At the r²SCAN+rVV10 level, one Kr atom in amorphous SnO2 (at one cell's bottleneck, in a ring of 5 Sn and 5 O atoms, centred 1.62 Å from the nearest atom of the undisturbed glass, closest contact Kr to O 2.47 Å, at the transition state) (remark: a learned potential made the glass; bonds of the glass change) shows a Bader charge of Kr of 0.03 e, a largest displacement of an atom of the glass of 1.98 Å, a strain energy of the glass of 3.63 eV and a strain energy that stays once the gas is removed of 1.06 eV.

At the r²SCAN+rVV10 level, one Kr atom in glassy Ta2O5 (at one cell's bottleneck, in a ring of 8 Ta and 8 O atoms, centred 1.63 Å from the nearest atom of the undisturbed glass, closest contact Kr to O 2.58 Å, at the transition state) (remark: a learned potential made the glass; bonds of the glass change) shows a Bader charge of Kr of 0.05 e, a largest displacement of an atom of the glass of 1.49 Å and a strain energy of the glass of 2.25 eV.

At the r²SCAN+rVV10 level, one Kr atom in glassy LaAlO3 (at one cell's lowest site, centred 2.11 Å from the nearest atom of the undisturbed glass, closest contact Kr to O 2.89 Å, at rest) (remark: a learned potential made the glass; bonds of the glass change; counted from a lower form of the glass) shows a Bader charge of Kr of -0.01 e, a largest displacement of an atom of the glass of 1.30 Å and a strain energy of the glass of 0.48 eV.

At the r²SCAN+rVV10 level, one Kr atom in organosilicate glass (SiCOH) with one methyl group to each Si (modelled as Si22C22O33H66) (at one cell's lowest site, centred 2.64 Å from the nearest atom of the undisturbed glass, closest contact Kr to H 2.80 Å, at rest) (remark: the glass is a bond-switching model) shows a Bader charge of Kr of 0.01 e, a largest displacement of an atom of the glass of 0.32 Å and a strain energy of the glass of 0.03 eV.